DFT results

1. triclinic C<sub>5</sub>H<sub>16</sub>CrN<sub>2</sub>O<sub>4</sub> (space group P-1): r²SCAN+rVV10 energy separation between the two highest valence bands 0.00 eV
2. tetragonal CoSiTa<sub>4</sub> (space group I422): r2SCAN mean Bader basin volume V<sub>Bader</sub> of Ta 15.9 Å³, mean Bader basin volume V<sub>Bader</sub> of Co 14.4 Å³, mean Bader basin volume V<sub>Bader</sub> of Si 16.1 Å³